DFT results

Formula, Space group, System, Method, Remark, Result
aluminum oxychloride, #59, uniaxially strained by -1% along [100], MACE-MPA-0+D3(BJ) (machine-learned potential), -, E_strained − E_unstrained 0.887 meV per atom; σ_uniaxial (tensile > 0) -1.858 GPa
Ru-Pt compound Ru5Pt3, #25, uniaxially strained by +2% along [100], DFT (PBE), -, distance from Pt to its farthest first-shell neighbor 2.877 Å; average strain perpendicular to the loading direction -0.582 %
Ta2Nb4AsP5, #8, uniaxially strained by -1% along [010], r2SCAN meta-GGA, -, E_strained − E_unstrained 1.355 meV per atom; σ_uniaxial (tensile > 0) -2.503 GPa
sodium yttrium chloride, #225, -, DFT-LDA, doubtful: it includes the strain energy of another functional's geometry, relative energy vs. the P21/c polymorph 164.8 meV per atom